Simulation summary

| crystal | space group | theory | result |
|---|---|---|---|
| orthorhombic Fe1 Ge3 V12 | Pmmm, no. 47 | r²SCAN | 3d-projected electron count per V site in the occupied bands 4.0; band center ε_3d − E<sub>F</sub> of occupied V states -1.65 eV; 3d-projected electron count per Fe site in the occupied bands 6.8; band center ε_3d − E<sub>F</sub> of occupied Fe states -2.40 eV; 4s-projected electron count per Ge site in the occupied bands 1.3; band center ε_4s − E<sub>F</sub> of occupied Ge states -9.76 eV |
| orthorhombic Ag1 Al5 La2 | Cmcm, no. 63 | r²SCAN | nearest-neighbour bond length d(Ag–Al) 2.60 Å; Al–Al nearest-neighbor distance 2.64 Å; nearest-neighbour bond length d(La–Al) 3.23 Å |
| CaPb3S4 | Cmmm | HSE | theoretical minimum direct band gap 1.06 eV; theoretical E<sub>gap</sub> with SO coupling 0.36 eV; theoretical direct band gap with SOC 0.40 eV |
| monoclinic Cl6 Pu1 Sc1 | C2/m, no. 12 | r2SCAN+rVV10 | electron effective mass 8.90 m_0 |
| tetragonal B2 Be1 Cr2 | P4/mbm, no. 127 | r²SCAN | 3d-projected electron count per Cr site in the occupied bands 5.1; band center ε_3d − E<sub>F</sub> of occupied Cr states -2.72 eV; 2p-projected electron count per B site in the occupied bands 2.5; band center ε_2p − E<sub>F</sub> of occupied B states -4.83 eV |
| rhombohedral Au1 Cr1 Se2 | R-3m, no. 166 | r²SCAN | net magnetization 0.00 μB per atom |
| tetragonal Cu2 Te2 Tl1 | I4/mmm, no. 139 | r²SCAN | interband imaginary permittivity ε″ at 3 eV 18; interband imaginary permittivity ε″ at 5 eV 9.0 |
| hexagonal Al1 Pd1 Th1 | P-62m, no. 189 | r²SCAN | unscreened Drude ħω_p 2.96 eV; unscreened plasma energy (minimum over polarisation directions) 2.42 eV; lowest plasmon excitation energy 14.52 eV; −Re(ε)/Im(ε) at a wavelength of 633 nm 0.08; solar-weighted absorptance of an optically thick sample 40 %; luminous transmittance T<sub>lum</sub> for a 10 nm thin film 21 % |
| tetragonal Ca2 La2 Rh1 | P4/mmm, no. 123 | r²SCAN | calcium 3d density of states at the Fermi energy per eV per calcium atom 0.45; lanthanum 5d density of states at the Fermi energy per eV per lanthanum atom 1.11; lanthanum 4f density of states at the Fermi energy per eV per lanthanum atom 0.088; rhodium 4d density of states at the Fermi energy per eV per rhodium atom 0.14 |
| triclinic C<sub>44</sub>H<sub>32</sub> | P-1, no. 2 | r2SCAN+SOC | magnitude of the valence-band spin splitting 0.00 meV; valence-band spin-splitting constant 0.00 eV Å; conduction band spin-splitting energy 0.00 meV; conduction band spin splitting parameter α<sub>c</sub> 0.00 eV Å |
| Y4MgRu3 | P4/mmm | r²SCAN | average Bader charge of Y 1.42 e; average Bader charge of Mg 0.87 e; average Bader charge of Ru -2.18 e |
| orthorhombic Ru3 Sc2 Ta1 | Cmmm, no. 65 | r²SCAN | scandium 3d density of states at the Fermi energy per eV per scandium atom 0.19; tantalum 5d density of states at the Fermi energy per eV per tantalum atom 0.19; ruthenium 4d density of states at the Fermi energy per eV per ruthenium atom 0.18 |